DFT results

DD-RSH-CAM gives Ge-site S in ordered Ge0.25Si0.75 (P-4m2, no. 115) (chemically ordered alloy) (remark: a further charge may be stable; this method missed its lab check) a max. stable charge state q of 2 e and a lowest stable charge state of 0.00 e.

r²SCAN-D4//ωB97X-D3(BJ) predicts that the gas-phase dissociative ionization e⁻ + ZrCp(NH2) → ZrCp + NH2⁺ + 2 e⁻ (remark: not checked against measurements; a ground state's spin is unsure) has a 0 K thermochemical threshold energy of 15.30 eV.

HSE06 predicts that B-site Ru in Al7BN8 (Cm, no. 8) (chemically ordered alloy) has a max. stable charge state q of 2 e and a lowest stable charge state of -2 e.

r²SCAN + T-matrix and Boltzmann transport predicts that Si-site Zn in 4H-SiC (4H structure, h site of the Si sublattice, defect charge -2, 1 × 10^20 defects per cm³, scattering by free carriers omitted, mean over directions) (remark: this method missed its lab check on dopants that give free carriers) has a κ_lat at 300 K with the defects modeled as pure mass disorder of 248 W/m-K.

PBEsol on r²SCAN geometries predicts that the γ-line for a rigid shift of 1/2[1-10] on the (110) plane of Au (Fm-3m, no. 225) (remark: not checked against measurements) has an unstable stacking fault energy γ_usf with relaxation only normal to the slip plane of 392 mJ/m².

LAK on r²SCAN geometries gives an In atom (bonded to 6 O at 2.10 to 2.30 Å) in non-crystalline InGaZnO4 formed by cooling at 270 kelvin per picosecond (melt-quench model no. 3, without defects) (remark: such values missed their lab check, which had only other elements; a learned potential made the glass) a ¹¹⁵In quadrupole coupling C_Q (eQV_zz/h) of -93 MHz.

r²SCAN gives the Σ7 (321)[-111] symmetric tilt grain boundary in bcc V a closest V-V approach of 2.29 Å.

r²SCAN-D4//ωB97X-D3(BJ) gives the gas-phase dissociative ionization e⁻ + SbH2Me → SbHMe + H⁺ + 2 e⁻ (remark: not checked against measurements) a 0 K thermochemical threshold energy of 16.33 eV.

r²SCAN predicts that hydrogen-occupied oxygen vacancy (one H) in a-In-Ga-Zn-O, metal atomic ratio In:Ga:Zn = 5:1:6 (q = -1, H–Zn = 1.71 Å, H–In = 1.83 Å, nearest O at 2.51 Å from H) (remark: a learned potential made the glass; this method's wavenumbers just missed their lab check) has a highest harmonic wavenumber of H of 1510 cm-1 and a Bader charge of H of -0.45 e.

PBE0-D3(BJ) on r²SCAN+rVV10 geometries predicts that the reaction Si-CH3 + CH3OH → Si-OCH3 + CH4 of one molecule with one Si-CH3 bond in methyl-terminated OSG (SiCOH) with Me/Si ≈ 0.67 (Si27C18O45H54 cell) (one site picked for a low-lying TS, d(Si–C) = 1.83 Å, attacked Si bound to 3 O + 1 C, leaving C to 3 H + 1 Si, ∠Si–C–X = 111°, 111°, 111°) (remark: barely checked against measurements; the glass is a bond-switching model; probably about 0.2 eV too low, to judge by coupled cluster on molecules) has an energy of the activated complex relative to the free gas and the bare glass of 1.59 eV and a barrier to reaction from the molecule's energetically most favourable state beside the bond of 2.09 eV.

r²SCAN+rVV10 gives a free-standing (010) slab of polar orthorhombic (Pca21) HfO2 with 6 cation layers (P ∥ c, 2 HCl(ads) per face, 26 Å² cell) (remark: not checked against measurements) an average bond length in cation layer 1 from the surface (averaged over both surfaces) of 2.205 Å, an average bond length in cation layer 2 from the surface (averaged over both surfaces) of 2.130 Å and an average bond length in cation layer 3 from the surface (averaged over both surfaces) of 2.132 Å.

TASK gives interstitial O near the a-Al2O3/a-InGa3Zn2O8 interface (on the a-Al2O3 side, 2.9 Å from interface 2, bonds to Al: 4 at charge +2, 3 at charge -2) (remark: one site in one model; the defect moves or rebonds away from this site; the same calculation in HSE06 missed its lab check) an effective Hubbard correlation energy U of the defect at charge +1 of -0.56 eV.

binary-encounter-Bethe (BEB) theory on Hartree-Fock orbitals with an ωB97M-V threshold predicts that gaseous MnCp(NH2) (name: amido(cyclopentadienyl)manganese) (remark: not checked against measurements; Hartree-Fock's electronic state may differ from DFT's) has a Maxwellian EII rate coefficient at kT_e = 2 eV of 8.4e-16 m³/s, a Maxwellian EII rate coefficient at kT_e = 3 eV of 5e-15 m³/s, a Maxwellian EII rate coefficient at kT_e = 5 eV of 2.6e-14 m³/s and a Maxwellian EII rate coefficient at kT_e = 10 eV of 1.2e-13 m³/s.

HSE06 on r²SCAN geometries gives a Ga atom (bonded to 5 O; 3.42 Å from the defect) at an O vacancy (charge +2; the missing O was bonded to 2 In and 2 Ga; nearest metals Ga at 2.2 Å, In at 2.3 Å, In at 2.5 Å, Ga at 2.8 Å and Zn at 3.3 Å) in amorphous In-Ga-Zn oxide (In:Ga:Zn = 4:1:1) (remark: such values missed their lab check; a learned potential made the glass; includes a lasting rearrangement of the glass; the sign means little, as η is near 1) a gallium-71 quadrupolar coupling C_Q of 17.5 MHz.

rev-vdW-DF2 predicts that MoF6 adsorbed on tetragonal MoSi2(110) with mixed Mo/Si termination (remark: this method missed its lab check on binding energies) has a harmonic Gibbs free energy of adsorption at 10 Pa and 200 °C of -0.79 eV, a harmonic Gibbs free energy of adsorption at 10 Pa and 300 °C of -0.56 eV and a harmonic Gibbs free energy of adsorption at 10 Pa and 400 °C of -0.34 eV.

r²SCAN+rVV10//rev-vdW-DF2 predicts that H2 adsorbed on the Mo(110) surface precovered with 12.5 × 10^14 CO/cm² (supercell area of 1.12 nm²) (remark: a rough estimate, and no saddle) has an adlayer penetration energy, referenced to the gas-phase molecule of 0.04 eV.

RPBE//rev-vdW-DF2 gives CH3CH* on Ir(211) (remark: the same calculation in rev-vdW-DF2 missed its lab check) a formation energy referenced to gas-phase CH4 and H2 of 1.16 eV.

a collision-limit estimate on ωB97M(2)//PBE0-D3(BJ) gives the gas-phase reaction YCl3(PMe3) → YCl3 + PMe3 (remark: not checked against measurements) an upper-limit estimate of log10(k∞ / s⁻¹) at T = 200 °C of 2.4, an upper-limit estimate of log10(k∞ / s⁻¹) at T = 300 °C of 5.2 and an upper-limit estimate of log10(k∞ / s⁻¹) at T = 400 °C of 7.1.

ωB97M-V//ωB97X-D3(BJ) gives OsO⁺ formation from gaseous OsO2⁺ by neutral loss of O (remark: not checked against measurements; spin-contaminated; a ground state's spin is unsure) an E_diss at 0 K of 5.24 eV.

rev-vdW-DF2 gives the surface reaction CH3OH_ads → CH2OH_ads + H_ads on Rh(111) with 6.0 × 10¹⁴ cm⁻² of preadsorbed CO (supercell area of 1.01 nm²) (remark: this method missed its lab check on clean surfaces' barriers) a transition-state energy relative to the adsorbed reactant of 0.73 eV, an ETS − E(separately adsorbed products) of 0.70 eV and a change in apparent activation energy relative to the clean surface, both measured from the gas phase of -0.38 eV.

a collision-limit estimate on ωB97M(2)//PBE0-D3(BJ) gives the gas-phase reaction GeMe3(dmae) → GeMe3 + dmae (dmae: 2-dimethylaminoethoxo) (remark: not checked against measurements) an upper-limit estimate of log10(k∞ / s⁻¹) at T = 200 °C of -23.7, an upper-limit estimate of log10(k∞ / s⁻¹) at T = 300 °C of -16.0 and an upper-limit estimate of log10(k∞ / s⁻¹) at T = 400 °C of -10.6.

r²SCAN-D4//ωB97X-D3(BJ) predicts that dissociative ionization of gas-phase HfCl2(OH) by electron impact to give HfCl(OH)⁺ + Cl + 2e⁻ (remark: not checked against measurements) has a 0 K thermochemical threshold energy of 12.28 eV.

r²SCAN+rVV10 predicts that tBuCOOH adsorbed on β-Si3N4(0001) with 6.0 F and 6.0 NH per nm² (intact molecule, surface coverage 0.67 nm^-2) has a Bader charge on the adsorbate (net, positive for electron loss) of 0.03 e and an E_vac(after adsorption) − E_vac(before adsorption) of -0.42 eV.

r²SCAN on r²SCAN+rVV10 geometries gives one CO2 molecule in hydrogenated amorphous silicon carbonitride (a-SiCN:H, 39 at.% H, Si36N22C28H54 cell) (bottleneck of one cell, d(center–nearest atom) = 1.9 Å in the unperturbed host, guest–host d_min = 2.02 Å for C···H) (remark: not checked against measurements; the glass is a bond-switching model; for the intact gas, which may also react with the glass) an energy barrier for permeation from the gas phase to the highest saddle point on the most favourable path through the glass of 0.45 eV and an energy barrier for diffusion along the easiest path through the glass (highest point minus lowest-energy site) of 0.52 eV.

scalar-relativistic r²SCAN gives an isolated pair of neutral H and Y atoms (lowest electronic state found, positive if the Y end is positive) a dipole moment at a separation of 0.25 Å of -0.16 D, a dipole moment at a separation of 0.3 Å of -0.11 D, a dipole moment at a separation of 0.35 Å of 0.29 D, a dipole moment at a separation of 0.4 Å of 0.43 D, a dipole moment at a separation of 0.45 Å of 0.51 D and a dipole moment at a separation of 0.5 Å of 0.55 D.

RPBE on rescaled r²SCAN geometries gives a freestanding nanowire (growth direction [0001], diameter 0.99 nm) of Ru (P6_3/mmc, no. 194) (24 atoms per unit cell) (remark: functionals differ widely on its moments) a largest atomic moment, m_max of 0.79 μB, a min. on-site moment μ_min (negative if antiparallel to μ_max) of -0.79 μB and a net magnetic moment per 24-atom cell (sum of atomic moments) of 0.00 μB.

HSE06 on r²SCAN geometries gives an O atom (bonded to 3 In and 1 Zn at 1.99 to 2.28 Å) (the higher in coupling of 2 such) in amorphous In-Ga-Zn oxide (In:Ga:Zn = 10:1:1) (defect-free, quenched sample 2) (remark: such values missed their lab check; a learned potential made the glass) a ¹⁷O quadrupole coupling constant (C_Q) of 2.58 MHz.

r²SCAN+rVV10//rev-vdW-DF2 predicts that the reaction COOH* → CO* + OH* on Si-terminated tetragonal WSi2(112) (remark: not checked against measurements) has a ΔE_rxn (species adsorbed separately) of -0.71 eV.

HSE06//r²SCAN+rVV10 predicts that the reaction OH(surface) + HBr(g) → Br(surface) + H2O(g) on GaN(0001), with OH on three in four of the top Ga atoms and H2O on the rest, after replacing 1.0 OH per nm² by Br (1.05 nm² cell) (remark: not checked against measurements; the polar slab has an unscreened field; the starting surface has a lower form) has a mean ΔE_rxn from zero up to this coverage of -0.70 eV.

r²SCAN+rVV10 gives atomic O adsorbed on bare tetragonal W2N(001), of the β-Mo2N type (coverage of 0.68 nm⁻²) (remark: the surface is metastable, as it has a lower form) a minimum O-W distance between adsorbate O and surface W of 1.71 Å.

HSE06 predicts that Ru on In's site in InAl7N8 (Cm) (an ordered alloy, with the pure elements as reservoirs) (remark: a hybrid suits this metal reservoir poorly; not checked against measurements) has an energy of formation for net charge -2 with the electron chemical potential at the VBM of 10.22 eV.

TASK gives a vacant Zn site near the interface of an amorphous HfO2 overlayer on amorphous InGaZn4O7 (2.2 Å from interface 1 on the amorphous InGaZn4O7 side) (remark: one site in one model; the glass itself may hold the carrier; the defect moves or rebonds away from this site; includes a wider rearrangement of the stack; the same calculation in HSE06 missed its lab check) a thermodynamic charge-state transition energy (+2/-2) measured from the valence band top of amorphous InGaZn4O7 of 0.26 eV and a thermodynamic charge-state transition energy (+1/-2) measured from the valence band top of amorphous InGaZn4O7 of 0.38 eV.